Simulation summary

HSE06 on r2SCAN geometries gives a Ga atom (with a share of the trapped electrons; neighbours O at 1.94, 2.00, 2.01 and 2.25 Å; nearest metal Ga at 3.10 Å; 1.8 Å from the defect) at an O vacancy (charge 0; the missing O was bonded to 1 In, 1 Ga and 1 Zn; nearest metals Ga at 1.8 Å, In at 2.1 Å, Zn at 2.4 Å, Ga at 2.8 Å and Ga at 3.2 Å) in amorphous-phase InGaZnO4 (remark: such values missed their lab check; a learned potential made the glass; it may ionize in a larger cell) a nuclear quadrupole coupling constant C_Q of ⁷¹Ga of -16.2 MHz and an EFG asymmetry parameter η of 0.28.
r2SCAN+rVV10//rev-vdW-DF2 gives the reaction RuCp2* → Ru(cyclo[CCHCHCHCH])(Cp)* + H* on Ru(0001) precovered with 1.3 (Cp) per nm² (1.59 nm² cell) (remark: the same calculation in rev-vdW-DF2 missed its lab check on clean surfaces' barriers; it binds differently on the clean surface; the top lies below the separated reactants or products) a ΔEa,app (covered − clean), with gas-phase reference states of 0.27 eV.
HISS gives an oxygen vacancy (V_O) in quartz (O2Si) (P3221, #154) (total spin moment of 1 μB in the +1 charge state and 0 μB in the 0 charge state, with a metastable structure in the +1 charge state) (remark: one charge is never the lowest (negative U); such values missed their lab check) a 0 K emission peak width (FWHM) for capture of a CBM electron by the +1 charge state of 0.85 eV.
a mean-field microkinetic model on r2SCAN+rVV10//rev-vdW-DF2 (worse than guessing on published processes) gives the MoCp2H2/O2 thermal ALD process for Mo on Mo(321) (doses: 10 Pa for 2 s then 100 Pa for 10 s, with 5 s purges) (remark: this model missed its lab check; every site acts as a step edge in the model; the precursor already loosens a ligand as it lands; the model has no sink for the precursor's carbon, so any that stays limits growth; saturation is unsure, as dense layers rebuild the surface; self-limited growth, with solid MoO2 favoured) a net areal density of Mo atoms added per cycle at 200 °C of 1.6 atoms/nm² and a net areal density of Mo atoms added per cycle at 300 °C of 1.9 atoms/nm².
r2SCAN+rVV10 gives the 180° DW on (100) in o-HfO2 (Pca21) (with the tetragonal pattern reversed and the polar layers in register, at -1% biaxial strain across the polar axis) (remark: not checked against measurements) a computed energy gap (of a single domain, on the supercell's k-mesh) of 4.99 eV, a computed energy gap (with the walls, on the supercell's k-mesh) of 4.74 eV, a VBM shift relative to a single domain of 0.19 eV and a conduction band minimum relative to that of a single domain of -0.06 eV.
transition-state theory on HSE06-D3(BJ)//r2SCAN+rVV10 predicts that the etch step (*Si)2(*SiH)Si(NH2) + HF(g) → (*Si)(*SiH)SiF(NH2) + *SiH (HF breaking the Si-Si back bond) on Si(100)-(2×1) saturated with coadsorbed NH2 and H (one of each per dimer, NH2 in a same-side arrangement along the row) (simulation cell of 1.18 nm²) (remark: r2SCAN+rVV10 missed its lab check on barriers) has a base-10 logarithm of the reaction rate in s⁻¹ per unoccupied site, starting from the gaseous reactant at 1 Torr and 250 °C of -7.9, a base-10 logarithm of the reaction rate in s⁻¹ per unoccupied site, starting from the gaseous reactant at 1 Torr and 600 °C of -3.4, a decadic logarithm of the barrier-crossing rate constant in s⁻¹ from the adsorbed state at 25 °C of -17.6, a decadic logarithm of the barrier-crossing rate constant in s⁻¹ from the adsorbed state at 250 °C of -4.3 and a decadic logarithm of the barrier-crossing rate constant in s⁻¹ from the adsorbed state at 600 °C of 2.9.
rev-vdW-DF2 predicts that CCHCHCO* → CCHCHC* + O* on Rh(111) precovered with 6.0 O/nm² (in-plane cell area 1.01 nm²) (remark: not checked against measurements; the layer rearranges into a higher form than its reference, and a lower one may exist) has a ΔE of reaction with adsorbates at infinite separation of 0.49 eV.
r2SCAN+rVV10 gives an inhibitor layer of (3-aminopropyl)triethoxysilane (bound by APTES + OH* → SiC9H22NO3* + H2O) on a-Al2O3 with a surface OH coverage of 7.2 per nm² (1.11 nm² supercell, coverage of 0.9 molecules/nm²) (remark: another form of the layer is likelier; one patch of a glass that a learned potential made; some protons have moved; the slab has a lower form) a covered area fraction (van der Waals spheres) of 0.59, a maximum opening diameter of 5.5 Å and an average height of each molecule's highest atom above the surface of 5.9 Å.